DFT results

compound; space group; theory; result
Cs2Li3AlO4; Ibam; r2SCAN; "closest Al–O contact distance 1.79 Å; closest Li–O contact distance 1.97 Å; closest Cs–O contact distance 3.19 Å"
CmAlH6; R-3m; r2SCAN; "number of electrons in occupied 6d states per curium atom 2.0; ε_6d − E_VBM (Cm, occupied states) -3.18 eV; number of electrons in occupied 5f states per curium atom 7.2; ε_5f − E_VBM (Cm, occupied states) -2.14 eV; Al 3p orbital occupancy per atom 1.7; normalized first moment of the occupied Al 3p projected density of states about the VBM -3.68 eV"
GdNi4B; P6/mmm; r2SCAN; "B 2p orbital occupancy per atom 2.7; boron 2p band centre (filled states only, Fermi level at zero) -4.48 eV"
GeB2S4; Cccm; r2SCAN; "electron effective mass along the c axis 0.70 m₀; me* along b 0.92 m₀; electron effective mass me* along the a direction 1.2 m₀"
ordered AuBSe0.5S1.5; C2; r2SCAN; electron band mass 0.31 m₀
MgGeB2O6; C2/c; r2SCAN; "stiffness coefficient c44 135 GPa; stiffness coefficient c55 124 GPa; stiffness coefficient c66 147 GPa; stiffness coefficient c15 37.9 GPa; stiffness coefficient c25 -13.9 GPa; stiffness coefficient c35 29.0 GPa"
SrPd2InGa2; P-3m1; r2SCAN; "closest Pd–Ga contact distance 2.58 Å; closest Pd–In contact distance 2.81 Å; closest Sr–Ga contact distance 3.33 Å"
Ca2Al3Si3O13; P21/m; r2SCAN; formation enthalpy -3.13 eV atom⁻¹
ZnAl2S4; I-42m; r2SCAN; formation enthalpy -1.19 eV atom⁻¹
VNi5Ir6; Immm; r2SCAN; "DOS at the Fermi level (SOC included) 0.97 per eV per atom; E_coh with spin-orbit coupling 5.61 eV atom⁻¹"
Zn2WMoO6; P21/c; r2SCAN+U; "Zn 3d orbital occupancy per atom 9.9; normalized first moment of the occupied Zn 3d projected density of states about the VBM -6.21 eV; W 5d orbital occupancy per atom 3.3; normalized first moment of the occupied W 5d projected density of states about the VBM -5.03 eV; Mo 4d orbital occupancy per atom 4.1; normalized first moment of the occupied Mo 4d projected density of states about the VBM -3.24 eV"
Zr4BiSbP2; P-6m2; r2SCAN; "volume-normalised absorption cross-section of a small spherical particle in water over 400–700 nm 12 μm²/μm³; volume-normalised absorption cross-section of a small spherical particle in water over 700–1350 nm 5.7 μm²/μm³"